Calculated properties

crystal	symmetry	case	method	remark	result
In5Al2As4P3	R3m	sheared by +4.5% between the [1-100] and [0001] axes	DFT-HSE06	-	average nearest-neighbor distance 2.508 Å; shortest P nearest-neighbour distance 2.362 Å; maximum distance from P to its first-shell neighbors 2.570 Å
Ni2In-type Mg2Sn	-	-	TM	-	near-Fermi-level density of states (DOS, window half-width ≈ 0.2 eV) 0.407 states/eV per atom
AlSb (aluminum antimonide)	P6_3/mmc	(0001) biaxial strain, ε = -2%	DFT-r2SCAN	doubtful	total energy per atom referenced to zero strain 4.639 meV per atom
Al3GaN2As2	Amm2	-	HISS	-	theoretical VBM–CBM gap 0.00 eV
In2GaTeSe2	P3m1	-	r2SCAN+D3(BJ)	-	cell volume per atom 29.8 A^3/atom
IrAlCu6 intermetallic	P4/mmm	-	MS-B86bl	doubtful: it includes the strain energy of another functional's geometry	E_form -0.06 eV/atom
delafossite PdCoO2	R-3m	+0.8% biaxial strain in the (10-10) plane	optB88-vdW	-	cell volume per atom 10.7 A^3/atom
MgCuAl	Imma	at 15 GPa	DFT-PBEsol	-	near-Fermi-level density of states (DOS, window half-width ≈ 0.2 eV) 0.204 states/eV per atom
RhCuTe4	P2/m	at 8 GPa	DFT (LDA)	-	near-Fermi-level density of states (DOS, window half-width ≈ 0.2 eV) 0.450 states/eV per atom
Nb3Mo3RuCu intermetallic	Pmm2	-	DFT-PBEsol	-	θ_D from the mean sound velocity 409.8 K
Mg4GaSn	P4/mmm	-	DFT-PBEsol	-	elastic stiffness c33 76.54 GPa; elastic stiffness c44 30.73 GPa; directionally averaged bare plasma frequency 4.507 eV; bare in-plane plasma frequency ω_p,ab 4.562 eV; ω_p ∥ c 4.394 eV; orientationally averaged ρλ figure of merit 18.06 10⁻¹⁶ Ω m²
Fe5S4	I4/m	-	PET-OMat-S (machine-learned potential)	without LO-TO splitting	highest-frequency Γ mode without LO–TO splitting 403 cm^-1